Simulation summary

Crystal & Case & Method & Remark & Share of the named motion in the band [%] \\
\hline
Mo(110)-(2×1)-O with O in threefold hollows at half-monolayer coverage & band of the antisymmetric deformation of CH3 bonded to N (3 modes per cell) at the reacting site after the step SiMe3(NMe2) → SiMe3* + NMe2*, A$_{cell}$ = 1.1 nm² & r²SCAN+rVV10 & the product may have lower forms & 73 \\
a-SiO$_{2}$ (4.1 OH/nm²) & band of the bend of OH bonded to Si (mixed with the antisymmetric Si-O stretch of O bonded to two Si; the higher in wavenumber of 2 such; one mode per cell) at the reacting site before the step O-H* + O-SiH3* → (O)2SiH2* + H2 (earlier: SiH3(NiPr2) binds at O-H and loses NiPr2 as HNiPr2), A$_{cell}$ = 1.5 nm² & r²SCAN+rVV10 & one small patch, and a learned potential made the glass & 69 \\
Ge(100)-(2×1), with one H on each dimer atom & band of the rock of CH3 bonded to N (mixed with the N-C stretch of CH2 bonded to C and N; the higher in wavenumber of 2 such; 2 modes per cell) at the reacting site after the step Ge-H* + Hf(NEtMe)4 → Ge-Hf(NEtMe)3* + HNEtMe, 1.3 nm² cell & r²SCAN+rVV10 & the product may have lower forms & 34 \\
bare Ru(0001) & band of the rock of CH2 bonded to C and two Ru (mixed with the wag of CH2 bonded to C and two Ru; twist of CH2 bonded to C and two Ru; the highest in wavenumber of 3 such; one mode per cell) at the reacting site after the step Et* → CH2=CH2* + H* (earlier: Et is adsorbed alone), 1.0 nm² cell & r²SCAN+rVV10 & the product may have lower forms & 33 \\
Rh(111) with no preadsorbed species & band of the scissor of CH2 bonded to C and two Rh (mixed with the antisymmetric deformation of CH3 bonded to C; one mode per cell) at the reacting site before the step Et* + H* → C2H6 (earlier: C2H6 dissociates at a bond to H), A$_{cell}$ = 1.0 nm² & r²SCAN+rVV10 & - & 46 \\
Ir(111) with no preadsorbed species & band of the twist of CH2 bonded to C and Ir (mixed with the wag of CH2 bonded to C and Ir; wag of CH2 bonded to two C; one mode per cell) at the reacting site after the step Ru(EtCp)2 → C14H17Ru* + H* (Ru(EtCp)2 dissociates at a C-H bond of an ethyl's CH3), A$_{cell}$ = 1.0 nm² & r²SCAN+rVV10 & the product may have lower forms & 39 \\
hydroxyl-terminated α-Al$_{2}$O$_{3}$(0001) (15.3 μ-OH/nm²) & band of the bend of OH bonded to two Al (mixed with the rock of CH3 bonded to Si; the lower in wavenumber of 2 such; 2 modes per cell) at the reacting site before the step O-H* + O-SiMe2(NMe2)* → (O)2SiMe2* + HNMe2 (earlier: SiMe2(NMe2)2 binds at O-H and loses NMe2 as HNMe2), A$_{cell}$ = 1.4 nm² & r²SCAN+rVV10 & - & 57 \\
β-phase Si$_{3}$N$_{4}$ (0001) surface with areal densities of 6.0 NH$_{2}$/nm² and 6.0 NH/nm² & band of the wag of NH2 bonded to Hf and Si (mixed with the Si-N stretch of NH bonded to Hf and Si; the higher in wavenumber of 2 such; 2 modes per cell) at the reacting site after the step N-H* + N-HfCl3* → (N)2HfCl2* + HCl (earlier: HfCl4 binds at N-H and loses Cl as HCl), A$_{cell}$ = 1.5 nm² & r²SCAN+rVV10 & the product may have lower forms & 30 \\
a-InGaZnO$_{4}$ (6.9 OH/nm²) & band of the skeletal bend at SiH2 bonded to N and O (mixed with the skeletal bend at N bonded to two C and Si; N-Si stretch of SiH2 bonded to N and O; one mode per cell) at the reacting site before the step O-H* + O-SiH2(NEt2)* → (O)2SiH2* + HNEt2 (earlier: SiH2(NEt2)2 binds at O-H and loses NEt2 as HNEt2), A$_{cell}$ = 1.2 nm² & r²SCAN+rVV10 & one small patch, and a learned potential made the glass & 22 \\